Simulation summary

- amorphous Al59La41 oxide: r2SCAN+rVV10 (remark: a learned potential made the glass) phonon heat capacity Cv(500 K) in the harmonic approximation 0.563 J/(g K), phonon heat capacity Cv(600 K) in the harmonic approximation 0.585 J/(g K)
- a-(Al2O3)0.357(K2O)0.194(SiO2)0.248(SrO)0.202: r2SCAN+rVV10 (remark: a learned potential made the glass) phonon heat capacity Cv(500 K) in the harmonic approximation 0.826 J/(g K), phonon heat capacity Cv(600 K) in the harmonic approximation 0.863 J/(g K)
- a-(Al2O3)0.515(SiO2)0.485: r2SCAN with HSE06's shift (remark: a learned potential made the glass) calculated Tauc-plot optical bandgap 5.930 eV, n at 633 nm 1.617
- a-As27Se73: r2SCAN+rVV10 (remark: a learned potential made the glass; its conductivities tend to be high) Cahill-Watson-Pohl minimum thermal conductivity at T = 300 K 0.24 W/(m K), high-temperature k_min from the Cahill model 0.25 W/(m K), longitudinal sound velocity 2.08 km s⁻¹, transverse sound speed cT 1.09 km s⁻¹